Calculated properties

crystal, system, method, maximum restoring force F_max on O [eV/Å], oxygen height increase Δh at peak force [Å], ejection angle from the surface normal as the O clears the surface [deg], in-plane kinetic energy of O on leaving the surface [eV], E_kin of the slab at the instant the ejected O clears the surface [eV], Δr_max of the slab atoms as the ejected O comes clear [Å]
"hydroxylated anatase TiO2(001), with 4.7 terminal OH per nm²", "recoil ejection of O from the surface, O atom 1.62 Å below the topmost atom, with 2 O-Ti bonds to the surface, 10.4 eV recoil along the outward surface normal, 1.28 nm² cell, 0 K, single trajectory", r2SCAN molecular dynamics, 6.21, 0.89, 11, 0.02, 0.58, 0.44